| formula | system | functional | remark | segregation energy from a substitutional site in bulk Rh (negative if bound) (most stable site) [eV] |
|---|---|---|---|---|
| F at the fcc Rh Σ5 (210)[001] symmetric tilt GB | one solute atom per 0.81 nm² | DFT (r2SCAN) | this method missed its lab check | -1.38 |